We ran GGA-PBEsol on an isolated sheet of BiSbBr6 and found that its average nearest-neighbor distance is 2.816 Å, its height difference Δz between the highest and lowest atoms is 3.303 Å, its unit-cell parameter a is 7.115 Å and its mean distance d_avg of the 2 nearest atoms from the Br site is 2.838 Å.

When ScNi6AsP3 (P-6) (on the lattice of ScRh6AsP3) is calculated with GGA-PBE, the average nearest-neighbor distance is 2.342 Å and the first-shell ⟨d⟩ at the Ni site is 2.653 Å.

When HfTi3O8 (C2/m) (+3.6% biaxial strain in the (001) plane, other dimensions held) is calculated with GGA-PBE, the average nearest-neighbor distance is 2.023 Å, the d_min(Ti–first shell) is 1.999 Å and the distance from titanium to the furthest atom in its first coordination sphere is 2.106 Å.

When Ba2ZrTiO6 (P4/mmm) (+3.6% shear strain between [100] and [001]) is calculated with GGA-PBEsol, the average nearest-neighbor distance is 2.162 Å, the d_min(O–first shell) is 1.937 Å and the distance from oxygen to the furthest atom in its first coordination sphere is 2.128 Å.

When CaIn2ZrO6 (R32) (on the lattice of PbIn2ZrO6) is calculated with r²SCAN, the average nearest-neighbor distance is 2.086 Å and the mean distance d_avg of the 3 nearest atoms from the Ca site is 2.249 Å.

When WMoS2Se2 (P3m1) (-3.6% biaxial strain in the (0001) plane, other dimensions held) is calculated with PBE+D3(BJ), the average nearest-neighbor distance is 2.436 Å, the d_min(Mo–first shell) is 2.379 Å and the distance from molybdenum to the furthest atom in its first coordination sphere is 2.504 Å.

We ran GGA-PBEsol on sphalerite-type CdTe (-3% biaxial strain in the (001) plane, other dimensions held) and found that its average nearest-neighbor distance is 2.756 Å, its d_min(Cd–first shell) is 2.756 Å and its distance from cadmium to the furthest atom in its first coordination sphere is 2.756 Å.

When rhombohedral BaTiO3 (R3m) (+1.5% shear strain between [0001] and [11-20]) is calculated with GGA-PBE, the average nearest-neighbor distance is 2.055 Å, the d_min(Ti–first shell) is 1.861 Å and the distance from titanium to the furthest atom in its first coordination sphere is 1.887 Å.

When an isolated sheet of MnFeSSe (+2.4% uniaxial strain in its plane, at right angles to a shortest lattice vector, other dimensions held) is calculated with GGA-PBEsol (remark: doubtful), the average nearest-neighbor distance is 2.247 Å, the height difference Δz between the highest and lowest atoms is 2.686 Å, the d_min(S–first shell) is 2.208 Å and the distance from sulfur to the furthest atom in its first coordination sphere is 2.216 Å.

We ran GGA-PBE on Li2MnCr3O8 (P6_3mc) (on the lattice of Li2MnV3O8) and found that its average nearest-neighbor distance is 1.934 Å and its mean distance d_avg of the 6 nearest atoms from the Cr site is 1.974 Å.

We ran GGA-PBEsol on Sr2RuSnO6 (I4/m) (+4.5% uniaxial strain along [110], other dimensions held) and found that its average nearest-neighbor distance is 2.127 Å, its d_min(Sn–first shell) is 2.050 Å and its distance from tin to the furthest atom in its first coordination sphere is 2.132 Å.

When NiSi (P2_13) (on the lattice of IrSi) is calculated with GGA-PBE, the average nearest-neighbor distance is 2.357 Å and the mean distance d_avg of the 13 nearest atoms from the Ni site is 2.730 Å.